## Ta4Cr5B8 (I4/m)
r2SCAN results
remark: the magnetic order is undecided
net magnetic moment: 0.00 μB/atom